First-principles data

Within r2SCAN meta-GGA, Ag2Zn(SCN)4 [#15] is found to have an electron mass parallel to the b-axis of 0.89 m_0, an electron m* (∥ c) of 0.94 m_0 and an electron effective mass m* parallel to the reciprocal axis a* of 24 m_0.